First-principles data

In2Sn2O7 (space group Fd-3m) / DD-RSH-CAM / calculated band gap by DD-RSH-CAM 2.98 eV
Ca3Ga2O6 (space group I4/mmm) / DD-RSH-CAM / calculated band gap by DD-RSH-CAM 4.78 eV
Cd(OH)F (space group Pmn2_1) / DD-RSH-CAM / calculated band gap by DD-RSH-CAM 6.20 eV
HfSiO4 (space group I41/amd) / DD-RSH-CAM / calculated band gap by DD-RSH-CAM 9.00 eV [lab value: HfSiO4 (amorphous): band gap 6.0 eV]